Simulation summary

At the LDA level, Na2AgAuF8 [Fmmm] shows a bulk modulus of 57 GPa.
At the HSE12 level, Pt3 Ta1 [Pm3̄m, cubic] shows a bulk modulus of 293 GPa.
According to PET-OMAD-S (machine-learned potential), Al1 As4 In2 Sb1 [R3m, rhombohedral] has a bulk modulus of 49 GPa.
At the HISS level, Be1 S5 Zn4 [I4̄m2, tetragonal] shows a bulk modulus of 86 GPa.
At the AM05 level, O2 Sc2 Se1 [P3̄m1, trigonal] shows a bulk modulus of 134 GPa.
According to PET-OMat-S (machine-learned potential), N6 Nb1 Ti1 Zr4 [P4mm, tetragonal] has a bulk modulus of 244 GPa.
According to PET-MAD-S 1.6 (machine-learned potential), As2 Bi1 In4 N1 [P3m1, trigonal] has a bulk modulus of 56 GPa.
According to MACE-MPA-0 (machine-learned potential), Rb4K4SeS3 [Pm] has a bulk modulus of 18 GPa.